* corundum (Al$_{2}$O$_{3}$), O interstitial paired with C incorporated on the Al sublattice, charge +2, spin 1/2, about C1 symmetry, nucleus: Al with 6 O at 1.82 to 2.00 Å, 1.92 Å from the atom with the most spin: HSE (remark: the isotropic part lacks core polarization) a$_{iso}$(²⁷Al) -18.5 MHz, axial hyperfine coupling constant b of ²⁷Al with A∥ = a + 2b 0.99 MHz
* AlN, C incorporated on the Al sublattice, charge +2, spin 1/2, about Cs symmetry, nucleus: Al with 4 N at 1.87 to 1.90 Å, 1.9 Å from the atom with the most spin: DD-PBE0 on HSE06 geometries (remark: the isotropic part lacks core polarization) a$_{iso}$(²⁷Al) -24.8 MHz, axial hyperfine coupling constant b of ²⁷Al with A∥ = a + 2b 1.43 MHz